We ran RPBE//r2SCAN+rVV10 on the reaction O-SiH2(NHtBu)* → O-SiH2(NH2)* + Me2C=CH2 (alkene elimination; following O-H* + SiH2(NHtBu)2 → O-SiH2(NHtBu)* + tBuNH2; the grafted Si is bonded to one O of the surface) on α-cristobalite SiO2(101) with 4.9 single Si-OH groups per nm² (cell cross-section 1.63 nm² parallel to the surface) (remark: not checked against measurements) and found that its E_act is 1.83 eV and its energy barrier of the reverse surface reaction, from adsorbed products is 1.37 eV.
We ran RPBE//r2SCAN+rVV10 on the etch step (*Si)SiH2F + HCl(g) → *SiH + SiH2ClF(g) (HCl breaking the last Si-Si back bond) on Si(111) terminated with one H per outermost Si atom (simulation cell with a 1.15 nm² cross-section parallel to the surface) (remark: r2SCAN+rVV10 missed its lab check on barriers) and found that its activation energy E_a, referenced to the adsorbed state is 1.49 eV, its E_TS − E_separated reactants is 1.50 eV and its transition-state energy relative to the adsorbed products is 2.31 eV.